Relaxed structures from a DFT study of these cases:
- (1-ethyl-1,4-cyclohexadiene)(ethylbenzene)ruthenium adsorbed on α-cristobalite SiO2(101) with 4.9 Si-H per nm²
- the reaction Si-H* + Ru(PhEt)(Et-chd) → Si-Ru(Et-chd)(PhEt·H)* (Ru(PhEt)(Et-chd) = (1-ethyl-1,4-cyclohexadiene)(ethylbenzene)ruthenium) on α-cristobalite SiO2(101) with 4.9 Si-H per nm²
- the reaction Ru(PhEt)(Et-chd) → Ru(PhEt)* + Et-chd (with further changes of bonds; Ru(PhEt)(Et-chd) = (1-ethyl-1,4-cyclohexadiene)(ethylbenzene)ruthenium) on α-cristobalite SiO2(101) with 4.9 Si-H per nm²
- the reaction Ru(PhEt)(Et-chd) → RuC16H22(H)* (in which its Ru-C bond parts, with what it took from the surface in brackets; Ru(PhEt)(Et-chd) = (1-ethyl-1,4-cyclohexadiene)(ethylbenzene)ruthenium) on α-cristobalite SiO2(101) with 4.9 Si-H per nm²
- the reaction Si-H* + Ru(PhEt)(Et-chd) → Si-Ru(PhEt)(Et-chd·H)* (Ru(PhEt)(Et-chd) = (1-ethyl-1,4-cyclohexadiene)(ethylbenzene)ruthenium) on α-cristobalite SiO2(101) with 4.9 Si-H per nm²

They can include metastable forms and reference structures, such as a clean host or a free molecule. Learned potentials proposed many of the starting structures, and made any amorphous part.

A slab (C16H38O56RuSi32), relaxed in r2SCAN+rVV10 with the first 40 atoms held:
143
Lattice="12.8567 0 0 -2.0524 12.6918 0 0 0 30" pbc="T T F"
H 7.08 2.814 6
H 3.353 5.987 6
H -0.375 9.16 6
H 8.755 12.333 6
H 1.73 0.184 6.474
H 10.859 3.357 6.474
H 7.132 6.53 6.474
H 3.405 9.703 6.474
O 5.86 1.102 7.332
O 2.133 4.275 7.332
O 11.262 7.448 7.332
O 7.535 10.621 7.332
Si 6.589 2.542 7.355
Si 2.862 5.715 7.355
Si -0.866 8.888 7.355
Si 8.264 12.061 7.355
Si 2.254 0.294 7.843
O 9.266 0.518 7.774
Si 11.383 3.467 7.843
O 5.539 3.691 7.774
Si 7.656 6.64 7.843
O 1.812 6.864 7.774
Si 3.929 9.813 7.843
O 10.942 10.037 7.774
O 0 2.816 7.898
O 9.129 5.989 7.898
O 5.402 9.162 7.898
O 1.675 12.335 7.898
Si 5.232 0.017 8.345
O 2.383 1.84 8.29
Si 1.505 3.19 8.345
O 11.512 5.013 8.29
Si 10.634 6.363 8.345
O 7.785 8.186 8.29
Si 6.907 9.536 8.345
O 4.058 11.358 8.29
O 7.806 2.577 8.414
O 4.078 5.75 8.414
O 0.351 8.923 8.414
O 9.48 12.096 8.414
Si 5.377 4.891 8.845
Si 1.649 8.065 8.842
Si 10.779 11.241 8.842
Si 9.102 1.716 8.852
O 10.407 2.672 8.865
O 6.68 5.847 8.866
O 2.952 9.02 8.867
O -0.773 12.193 8.867
O 5.24 0.663 9.822
O 1.537 3.828 9.828
O 10.695 6.987 9.834
O 6.921 10.171 9.837
O 8.903 1.121 10.337
O 5.185 4.297 10.334
O 1.449 7.453 10.322
O 10.581 10.652 10.331
Si 4.804 0.379 11.348
O 0.32 2.054 11.315
Si 1.013 3.513 11.317
O 9.424 5.222 11.289
Si 10.146 6.665 11.313
O 5.656 8.459 11.33
Si 6.397 9.904 11.345
O 2.032 11.618 11.402
O 9.078 7.794 11.738
O 11.019 0.6 11.839
Si 9.529 1.239 11.824
O 3.721 1.491 11.822
Si 5.819 4.446 11.813
O -0.061 4.633 11.768
Si 2.084 7.58 11.8
O -0.139 10.141 11.82
Si -1.627 10.767 11.805
O 7.285 3.776 11.88
O 3.556 6.918 11.857
O 5.397 11.041 11.862
O 5.972 6.001 12.238
O 2.237 9.126 12.243
O 6.073 0.477 12.316
Si 12.514 0.974 12.325
O 9.688 2.795 12.261
Si 8.8 4.141 12.322
Si 5.055 7.333 12.316
Si 1.362 10.483 12.331
O -1.514 12.304 12.303
O 2.241 3.589 12.361
O 11.348 6.708 12.396
O 7.656 9.876 12.371
Si 3.534 2.738 12.843
Si -0.202 5.853 12.829
O 1.11 6.801 12.825
Si 8.952 9.011 12.797
O 10.285 9.929 12.813
O 8.611 0.472 12.888
O 4.844 3.688 12.853
Si 5.2 12.227 13.019
H 12.528 1.524 13.692
H 8.833 4.686 13.69
H 5.059 7.832 13.703
H 1.336 10.918 13.734
H 8.201 11.561 14.062
H 3.287 2.284 14.214
H -0.383 5.345 14.193
H 8.764 8.484 14.157
H 4.6 0.068 14.294
H 6.615 1.561 14.426
H 5.436 10.265 14.604
H 9.476 12.368 14.966
H 6.957 9.703 15.132
C 8.616 11.702 15.059
Ru 4.561 11.611 15.178
H 0.249 12.689 15.157
C 4.964 0.393 15.269
C 6.153 1.175 15.324
H 8.989 10.742 15.424
H 9.338 0.592 15.645
C 6.118 10.141 15.674
H 5 8.306 15.936
H 0.867 11.318 16.025
C 7.59 12.297 16.009
C 0.653 12.389 16.132
C 4.009 0.419 16.335
C 6.339 11.477 16.266
C 6.441 1.844 16.544
C 5.308 9.167 16.529
H 7.341 2.445 16.616
H 3.119 9.56 16.932
H -1.314 12.054 16.943
C 4.119 9.975 16.99
H 8.07 12.474 16.981
C -0.403 12.594 17.205
H 1.393 0.958 17.313
H 5.899 8.792 17.376
C 4.313 1.131 17.468
C 5.55 1.811 17.584
C 4.365 11.163 17.596
C 5.794 11.62 17.675
H 3.572 11.755 18.032
H 5.857 12.662 17.988
H -0.069 12.228 18.177
H 3.605 1.185 18.286
H 6.387 11.027 18.396
H 5.768 2.354 18.497

A slab (C16H38O56RuSi32), relaxed in r2SCAN+rVV10 with the first 40 atoms held:
143
Lattice="12.8567 0 0 -2.0524 12.6918 0 0 0 30" pbc="T T F"
H 7.08 2.814 6
H 3.353 5.987 6
H -0.375 9.16 6
H 8.755 12.333 6
H 1.73 0.184 6.474
H 10.859 3.357 6.474
H 7.132 6.53 6.474
H 3.405 9.703 6.474
O 5.86 1.102 7.332
O 2.133 4.275 7.332
O 11.262 7.448 7.332
O 7.535 10.621 7.332
Si 6.589 2.542 7.355
Si 2.862 5.715 7.355
Si -0.866 8.888 7.355
Si 8.264 12.061 7.355
Si 2.254 0.294 7.843
O 9.266 0.518 7.774
Si 11.383 3.467 7.843
O 5.539 3.691 7.774
Si 7.656 6.64 7.843
O 1.812 6.864 7.774
Si 3.929 9.813 7.843
O 10.942 10.037 7.774
O 0 2.816 7.898
O 9.129 5.989 7.898
O 5.402 9.162 7.898
O 1.675 12.335 7.898
Si 5.232 0.017 8.345
O 2.383 1.84 8.29
Si 1.505 3.19 8.345
O 11.512 5.013 8.29
Si 10.634 6.363 8.345
O 7.785 8.186 8.29
Si 6.907 9.536 8.345
O 4.058 11.358 8.29
O 7.806 2.577 8.414
O 4.078 5.75 8.414
O 0.351 8.923 8.414
O 9.48 12.096 8.414
Si 9.104 1.717 8.848
Si 5.377 4.89 8.843
Si 1.648 8.066 8.841
Si 10.78 11.239 8.844
O 10.407 2.675 8.864
O 6.679 5.849 8.867
O 2.954 9.018 8.867
O -0.775 12.196 8.866
O 5.274 0.651 9.835
O 1.528 3.844 9.818
O 10.7 6.99 9.832
O 6.869 10.172 9.838
O 8.918 1.11 10.327
O 5.2 4.268 10.323
O 1.436 7.466 10.323
O 10.608 10.635 10.332
O 0.401 2.025 11.324
Si 1.063 3.495 11.316
O 9.518 5.204 11.326
Si 10.222 6.655 11.333
Si 4.873 0.308 11.363
Si 6.492 9.887 11.387
O 2.121 11.541 11.355
O 5.835 8.408 11.469
O 3.633 6.917 11.688
O 11.083 0.575 11.771
Si 9.591 1.211 11.794
O 7.358 3.737 11.806
Si 5.881 4.387 11.783
O -0.017 4.575 11.831
Si 2.149 7.551 11.768
O 9.156 7.76 11.811
O -0.058 10.122 11.759
Si -1.545 10.745 11.783
O 3.779 1.395 11.888
O 5.467 10.934 12.037
O 9.755 2.762 12.246
O 6.013 5.928 12.238
Si 12.566 0.936 12.303
O 2.347 3.583 12.287
Si 8.858 4.101 12.309
Si 5.091 7.256 12.318
O 2.29 9.078 12.282
O 7.861 9.965 12.251
Si 1.428 10.449 12.317
O -1.444 12.282 12.276
O 6.128 0.359 12.355
O 11.468 6.718 12.364
Si 3.591 2.704 12.824
O 4.944 3.591 12.833
Si -0.117 5.837 12.844
O 1.239 6.72 12.813
Si 9.058 9.036 12.803
O 10.427 9.896 12.833
O 8.692 0.435 12.858
Si 5.294 12.198 13.106
H 12.529 1.458 13.681
H 8.832 4.611 13.692
H 4.925 7.628 13.726
H 1.375 10.941 13.705
H 6.199 9.337 13.963
H 6.54 1.963 14.195
H 3.279 2.34 14.208
H -0.326 5.385 14.224
H 8.799 8.59 14.176
H 4.439 0.637 14.383
H 7.583 11.366 14.39
C 6.288 9.613 15.005
C 6.358 1.37 15.081
C 6.911 10.98 15.149
H 4.047 9.401 15.183
H 3.232 12.099 15.238
C 5.081 0.59 15.255
H 6.856 8.818 15.512
Ru 4.997 12.076 15.5
C 4.931 9.861 15.608
H 10.126 0.555 15.923
C 7.148 1.46 16.236
H 8.092 1.991 16.225
C 6.923 11.532 16.436
H 9.673 11.4 16.489
C 4.4 0.798 16.575
H 3.33 0.945 16.629
C 7.898 12.613 16.798
C 4.932 10.381 16.908
C 9.223 12.01 17.274
C 6.669 0.731 17.363
H 11.985 0.103 17.544
H 4.041 10.369 17.524
C 6.288 10.671 17.518
H 9.541 0.56 17.587
C 5.215 0.779 17.635
H 6.874 9.763 17.734
H 9.075 11.375 18.15
H 7.321 0.653 18.226
H 6.191 11.231 18.449
C 4.762 0.857 19.06
H 3.694 1.089 19.087
H 2.411 11.424 19.375
H 5.282 1.679 19.565
H 4.032 11.979 19.795
C 2.973 12.247 19.82
H 2.677 12.337 20.866

A slab (C8H26O56RuSi32), relaxed in r2SCAN+rVV10 with the first 40 atoms held:
123
Lattice="12.8567 0 0 -2.0524 12.6918 0 0 0 30" pbc="T T F"
H 7.08 2.814 6
H 3.353 5.987 6
H -0.375 9.16 6
H 8.755 12.333 6
H 1.73 0.184 6.474
H 10.859 3.357 6.474
H 7.132 6.53 6.474
H 3.405 9.703 6.474
O 5.86 1.102 7.332
O 2.133 4.275 7.332
O 11.262 7.448 7.332
O 7.535 10.621 7.332
Si 6.589 2.542 7.355
Si 2.862 5.715 7.355
Si -0.866 8.888 7.355
Si 8.264 12.061 7.355
Si 2.254 0.295 7.843
O 9.267 0.518 7.774
Si 11.383 3.467 7.843
O 5.539 3.691 7.774
Si 7.656 6.64 7.843
O 1.812 6.864 7.774
Si 3.929 9.813 7.843
O 10.941 10.037 7.774
O 0 2.816 7.898
O 9.129 5.989 7.898
O 5.402 9.162 7.898
O 1.675 12.335 7.898
Si 5.232 0.017 8.345
O 2.383 1.84 8.29
Si 1.505 3.19 8.345
O 11.512 5.013 8.29
Si 10.634 6.363 8.345
O 7.785 8.186 8.29
Si 6.907 9.536 8.345
O 4.058 11.358 8.29
O 7.806 2.577 8.414
O 4.078 5.75 8.414
O 0.351 8.923 8.414
O 9.481 12.096 8.414
Si 9.104 1.719 8.844
Si 5.377 4.893 8.844
Si 1.65 8.066 8.841
Si 10.779 11.238 8.845
O 10.408 2.673 8.865
O 6.679 5.847 8.865
O 2.953 9.021 8.864
O -0.773 12.192 8.865
O 5.278 0.638 9.836
O 1.507 3.82 9.837
O 10.663 6.99 9.832
O 6.942 10.161 9.836
O 8.903 1.121 10.329
O 5.174 4.3 10.331
O 1.459 7.471 10.325
O 10.579 10.644 10.33
Si 4.711 0.359 11.318
O 0.227 2.093 11.32
Si 0.941 3.548 11.328
O 9.3 5.268 11.264
Si 10.085 6.684 11.307
O 5.651 8.45 11.334
Si 6.395 9.885 11.327
O 1.908 11.622 11.321
O 3.67 1.526 11.713
O 9.051 7.858 11.721
O 5.349 11.042 11.744
Si 9.511 1.278 11.819
Si 5.779 4.443 11.821
O -0.115 4.678 11.771
Si 2.076 7.623 11.807
Si -1.666 10.783 11.819
O 10.974 0.604 11.909
O 7.234 3.752 11.914
O 3.543 6.953 11.896
O -0.194 10.122 11.891
O 9.657 2.832 12.239
O 2.225 9.175 12.242
Si 12.487 0.991 12.342
Si 8.748 4.171 12.319
O 5.943 5.992 12.258
Si 5.049 7.339 12.345
Si 1.312 10.51 12.338
O -1.528 12.335 12.259
O 5.907 0.388 12.406
O 2.172 3.561 12.382
O 11.258 6.667 12.403
O 7.601 9.916 12.402
O 8.519 0.519 12.841
Si 3.484 2.717 12.796
O 4.775 3.692 12.84
O 1.075 6.848 12.798
Si 8.908 9.045 12.817
O 10.211 10.004 12.835
Si 5.175 12.239 12.828
Si -0.289 5.846 12.93
H 12.531 1.51 13.72
H 8.805 4.71 13.686
H 5.079 7.848 13.727
H 1.348 11.023 13.717
H 3.312 2.16 14.145
H 8.721 8.505 14.168
H 4.995 11.702 14.181
H -0.504 7.14 14.737
Ru 0.721 6.113 14.926
H 3.504 4.839 15.116
H 1.605 3.225 15.284
C 2.615 5.096 15.678
C 1.545 4.195 15.757
H 3.352 7.075 16.19
C 2.523 6.384 16.294
H 0.103 9.188 16.254
H -0.522 3.962 16.408
C 0.341 4.613 16.391
C 0.259 5.905 16.986
C 1.383 6.794 17.003
C 0.116 8.986 17.326
H -0.673 6.211 17.441
H 2.243 8.675 17.46
H -0.823 8.491 17.577
C 1.324 8.129 17.691
H 0.145 9.935 17.865
H 1.333 7.956 18.774

A slab (C8H26O56RuSi32), relaxed in r2SCAN+rVV10 with the first 40 atoms held:
123
Lattice="12.8567 0 0 -2.0524 12.6918 0 0 0 30" pbc="T T F"
H 7.08 2.814 6
H 3.353 5.987 6
H -0.375 9.16 6
H 8.755 12.333 6
H 1.73 0.184 6.474
H 10.859 3.357 6.474
H 7.132 6.53 6.474
H 3.405 9.703 6.474
O 5.86 1.102 7.332
O 2.133 4.275 7.332
O 11.262 7.448 7.332
O 7.535 10.621 7.332
Si 6.589 2.542 7.355
Si 2.862 5.715 7.355
Si -0.866 8.888 7.355
Si 8.264 12.061 7.355
Si 2.254 0.294 7.843
O 9.266 0.518 7.774
Si 11.383 3.467 7.843
O 5.539 3.691 7.774
Si 7.656 6.64 7.843
O 1.812 6.864 7.774
Si 3.929 9.813 7.843
O 10.942 10.037 7.774
O 0 2.816 7.898
O 9.129 5.989 7.898
O 5.402 9.162 7.898
O 1.675 12.335 7.898
Si 5.232 0.017 8.345
O 2.383 1.84 8.29
Si 1.505 3.19 8.345
O 11.512 5.013 8.29
Si 10.634 6.363 8.345
O 7.785 8.186 8.29
Si 6.907 9.536 8.345
O 4.058 11.358 8.29
O 7.806 2.577 8.414
O 4.078 5.75 8.414
O 0.351 8.923 8.414
O 9.48 12.096 8.414
Si 9.104 1.719 8.845
Si 5.376 4.893 8.844
Si 1.65 8.065 8.846
Si 10.779 11.238 8.845
O 10.408 2.672 8.866
O 6.679 5.847 8.865
O 2.953 9.021 8.864
O -0.774 12.192 8.865
O 5.277 0.64 9.835
O 1.514 3.818 9.836
O 10.66 6.992 9.831
O 6.946 10.17 9.833
O 8.899 1.124 10.33
O 5.17 4.301 10.331
O 1.463 7.473 10.334
O 10.576 10.646 10.33
Si 4.701 0.37 11.315
O 0.208 2.116 11.331
Si 0.939 3.563 11.326
O 9.295 5.274 11.268
Si 10.08 6.691 11.306
O 5.623 8.456 11.291
Si 6.378 9.886 11.314
O 1.88 11.641 11.317
O 3.671 1.548 11.705
O -0.101 4.717 11.745
O 9.045 7.867 11.713
O 5.336 11.047 11.731
Si 9.5 1.283 11.821
Si 5.772 4.454 11.822
Si 2.061 7.641 11.824
Si -1.68 10.794 11.822
O 10.964 0.611 11.916
O 7.226 3.763 11.922
O 3.526 6.967 11.938
O -0.211 10.131 11.908
O 9.645 2.836 12.244
O 5.935 6.007 12.244
O 2.217 9.199 12.238
Si 12.476 1.003 12.345
Si 8.742 4.179 12.323
Si 5.046 7.358 12.332
Si 1.297 10.528 12.341
O -1.537 12.349 12.252
O 5.892 0.387 12.408
O 2.164 3.571 12.387
O 11.251 6.68 12.402
O 7.57 9.901 12.406
O 8.505 0.52 12.839
Si 3.479 2.73 12.796
O 4.767 3.711 12.845
O 1.049 6.897 12.832
Si 8.891 9.049 12.814
O 10.182 10.024 12.831
Si 5.163 12.237 12.822
Si -0.291 5.862 12.924
H 12.522 1.513 13.727
H 8.802 4.719 13.691
H 5.129 7.893 13.699
H 1.344 11.043 13.719
H 3.306 2.166 14.142
H 8.715 8.503 14.164
H 4.986 11.691 14.173
H -0.615 7.03 14.779
Ru 0.633 6.031 14.97
H 2.84 8.562 14.97
H 1.38 3.108 15.2
H 3.353 4.626 15.186
H 4.344 6.646 15.621
C 1.343 4.052 15.725
C 2.459 4.902 15.734
C 3.327 8.516 15.946
H 4.248 9.099 15.896
H 12.101 3.873 16.295
C 0.136 4.483 16.344
C 3.632 7.072 16.332
C 2.424 6.174 16.392
H 2.667 9 16.666
C 0.101 5.743 17.007
C 1.267 6.558 17.093
H 4.127 7.049 17.31
H -0.826 6.082 17.451
H 1.226 7.509 17.605

A slab (C16H38O56RuSi32), relaxed in r2SCAN+rVV10 with the first 40 atoms held:
143
Lattice="12.8567 0 0 -2.0524 12.6918 0 0 0 30" pbc="T T F"
H 7.08 2.814 6
H 3.353 5.987 6
H -0.375 9.16 6
H 8.755 12.333 6
H 1.73 0.184 6.474
H 10.859 3.357 6.474
H 7.132 6.53 6.474
H 3.405 9.703 6.474
O 5.86 1.102 7.332
O 2.133 4.275 7.332
O 11.262 7.448 7.332
O 7.535 10.621 7.332
Si 6.589 2.542 7.355
Si 2.862 5.715 7.355
Si -0.866 8.888 7.355
Si 8.264 12.061 7.355
Si 2.254 0.294 7.843
O 9.266 0.518 7.774
Si 11.383 3.467 7.843
O 5.539 3.691 7.774
Si 7.656 6.64 7.843
O 1.812 6.864 7.774
Si 3.929 9.813 7.843
O 10.942 10.037 7.774
O 0 2.816 7.898
O 9.129 5.989 7.898
O 5.402 9.162 7.898
O 1.675 12.335 7.898
Si 5.232 0.017 8.345
O 2.383 1.84 8.29
Si 1.505 3.19 8.345
O 11.512 5.013 8.29
Si 10.634 6.363 8.345
O 7.785 8.186 8.29
Si 6.907 9.536 8.345
O 4.058 11.358 8.29
O 7.806 2.577 8.414
O 4.078 5.75 8.414
O 0.351 8.923 8.414
O 9.48 12.096 8.414
Si 9.103 1.718 8.845
Si 5.376 4.888 8.838
Si 1.65 8.066 8.842
Si 10.779 11.24 8.841
O 10.407 2.674 8.864
O 6.676 5.849 8.865
O 2.953 9.02 8.868
O -0.774 12.193 8.867
O 5.296 0.641 9.837
O 1.54 3.84 9.821
O 10.712 6.999 9.827
O 6.848 10.158 9.853
O 8.911 1.108 10.321
O 5.19 4.232 10.298
O 1.456 7.462 10.326
O 10.582 10.641 10.326
O 0.405 2.028 11.321
Si 1.063 3.501 11.319
O 9.478 5.204 11.257
Si 10.19 6.651 11.309
Si 4.891 0.349 11.376
Si 6.445 9.927 11.41
O 2.139 11.578 11.401
O 5.747 8.467 11.527
O 11.09 0.588 11.743
Si 5.878 4.38 11.75
O -0.074 10.14 11.717
Si 9.597 1.215 11.78
O 3.792 1.455 11.833
O 7.346 3.709 11.791
O -0.025 4.589 11.807
O 3.611 6.918 11.783
Si 2.129 7.561 11.789
O 9.123 7.769 11.762
Si -1.567 10.749 11.773
O 6.06 5.942 12.105
O 5.44 10.999 12.056
O 9.752 2.772 12.225
Si 12.564 0.944 12.298
O 2.319 3.588 12.324
Si 8.845 4.108 12.27
Si 5.109 7.227 12.332
O 2.259 9.101 12.28
O 7.81 9.96 12.295
Si 1.397 10.475 12.308
O -1.459 12.279 12.282
O 6.138 0.448 12.379
O 11.407 6.692 12.376
O 8.722 0.423 12.847
Si 3.593 2.721 12.824
O 4.907 3.671 12.824
Si -0.153 5.834 12.837
O 1.179 6.755 12.817
Si 9.033 9.026 12.776
O 10.404 9.885 12.813
Si 5.284 12.274 13.144
H 8.842 4.666 13.632
H 12.517 1.465 13.675
H 4.111 9.591 13.654
H 1.291 10.95 13.697
H 5.06 7.466 13.775
H 7.871 2.309 14.09
H 8.789 8.538 14.14
H 3.319 2.286 14.193
H -0.348 5.363 14.213
H 6.552 9.444 14.204
H 5.656 1.747 14.251
C 4.446 9.755 14.667
C 5.835 9.692 14.972
C 7.589 2.111 15.12
C 6.072 1.916 15.239
H 3.852 0.283 15.307
H 9.327 0.732 15.318
H 2.449 10.16 15.394
Ru 5.003 11.734 15.512
C 8.307 0.892 15.646
H 5.602 2.827 15.637
C 3.498 10.097 15.645
H 7.92 2.978 15.707
H 8.338 10.23 15.731
C 5.785 0.719 16.118
C 4.302 0.445 16.292
C 6.291 10.018 16.259
H 7.968 7.826 16.387
H 3.59 2.504 16.495
C 7.747 9.973 16.613
C 7.928 0.434 16.917
H 2.101 12.208 16.85
C 3.544 1.554 17.028
C 3.945 10.324 16.976
H 2.491 1.291 17.143
C 8.156 8.595 17.137
C 5.309 10.28 17.267
C 6.585 0.902 17.42
H 9.217 8.574 17.389
H 7.959 10.733 17.371
H 6.601 12.655 17.572
H 6.586 1.936 17.81
H 3.236 10.575 17.754
H 3.958 1.714 18.027
H 7.588 8.333 18.032
H 6.216 0.252 18.219
H 5.644 10.523 18.27

A slab (C16H38O56RuSi32), relaxed in r2SCAN+rVV10 with the first 40 atoms held:
143
Lattice="12.8567 0 0 -2.0524 12.6918 0 0 0 30" pbc="T T F"
H 7.08 2.814 6
H 3.353 5.987 6
H -0.375 9.16 6
H 8.755 12.333 6
H 1.73 0.184 6.474
H 10.859 3.357 6.474
H 7.132 6.53 6.474
H 3.405 9.703 6.474
O 5.86 1.102 7.332
O 2.133 4.275 7.332
O 11.262 7.448 7.332
O 7.535 10.621 7.332
Si 6.589 2.542 7.355
Si 2.862 5.715 7.355
Si -0.866 8.888 7.355
Si 8.264 12.061 7.355
Si 2.254 0.295 7.843
O 9.267 0.518 7.774
Si 11.383 3.467 7.843
O 5.539 3.691 7.774
Si 7.656 6.64 7.843
O 1.812 6.864 7.774
Si 3.929 9.813 7.843
O 10.941 10.037 7.774
O 0 2.816 7.898
O 9.129 5.989 7.898
O 5.402 9.162 7.898
O 1.675 12.335 7.898
Si 5.232 0.017 8.345
O 2.383 1.84 8.29
Si 1.505 3.19 8.345
O 11.512 5.013 8.29
Si 10.634 6.363 8.345
O 7.785 8.186 8.29
Si 6.907 9.536 8.345
O 4.058 11.358 8.29
O 7.806 2.577 8.414
O 4.078 5.75 8.414
O 0.351 8.923 8.414
O 9.481 12.096 8.414
Si 9.104 1.718 8.846
Si 5.377 4.891 8.844
Si 1.649 8.065 8.843
Si 10.778 11.239 8.841
O 10.408 2.674 8.864
O 6.68 5.848 8.866
O 2.953 9.018 8.867
O -0.774 12.193 8.866
O 5.269 0.657 9.828
O 1.537 3.819 9.832
O 10.695 6.985 9.834
O 6.887 10.169 9.838
O 8.913 1.115 10.326
O 5.189 4.288 10.33
O 1.444 7.461 10.324
O 10.576 10.64 10.326
Si 4.817 0.324 11.341
O 0.327 2.029 11.311
Si 1.023 3.486 11.321
O 9.447 5.21 11.295
Si 10.169 6.653 11.32
O 2.06 11.559 11.327
O 5.739 8.432 11.416
Si 6.441 9.894 11.37
O 11.03 0.573 11.837
Si 9.548 1.23 11.807
O 3.727 1.425 11.829
Si 5.831 4.414 11.807
O -0.046 4.598 11.792
O 3.581 6.923 11.8
Si 2.101 7.57 11.795
O 9.103 7.773 11.767
O -0.115 10.12 11.765
Si -1.6 10.745 11.786
O 7.304 3.754 11.859
O 5.429 10.993 11.95
Si 12.528 0.943 12.319
O 9.713 2.783 12.251
Si 8.815 4.124 12.316
O 5.97 5.958 12.263
Si 5.063 7.298 12.342
O 2.24 9.105 12.276
O 7.758 9.924 12.313
Si 1.374 10.471 12.303
O -1.493 12.281 12.285
O 6.055 0.39 12.355
O 2.261 3.54 12.357
O 11.386 6.695 12.384
Si 3.549 2.684 12.833
O 4.867 3.624 12.834
Si -0.175 5.834 12.836
O 1.152 6.758 12.819
Si 8.994 9.01 12.806
O 10.348 9.9 12.819
O 8.613 0.473 12.856
Si 5.221 12.218 13.051
H 12.533 1.479 13.692
H 8.831 4.656 13.69
H 4.994 7.743 13.743
H 1.315 10.987 13.677
H 3.314 2.237 14.211
H -0.366 5.345 14.206
H 8.771 8.519 14.17
H 6.668 2.173 14.278
H 6.183 9.483 14.286
H 7.73 11.478 14.308
H 4.827 0.516 14.418
H 4.194 10.808 14.352
H 10.398 11.21 14.94
C 5.543 0.602 15.222
C 6.391 10.021 15.197
C 7.332 11.087 15.239
C 6.466 1.798 15.281
Ru 5.087 11.774 15.314
H 8.685 1.517 15.563
H 1.503 11.649 15.626
H 11.011 0.455 15.663
C 7.705 1.204 15.904
H 6.048 2.634 15.868
C 10.511 11.674 15.92
H -1.536 12.405 15.858
H 2.873 9.67 16.167
C 5.968 9.492 16.447
C 8.061 11.378 16.43
C 9.207 12.344 16.366
C 3.304 12.508 16.362
H 5.2 8.729 16.467
C 2.088 11.643 16.548
H 10.803 10.894 16.626
C 2.359 10.203 16.968
C 7.556 0.454 17.057
H 1.424 9.683 17.182
H 11.402 0.116 17.346
H 1.467 12.132 17.312
C 6.162 0.219 17.587
H 8.415 0.164 17.648
C 6.591 9.881 17.616
C 7.695 10.76 17.602
H 2.984 10.151 17.862
H 5.722 1.113 18.062
H 4.107 12.116 18.335
H 8.223 10.98 18.524
H 6.26 9.456 18.558
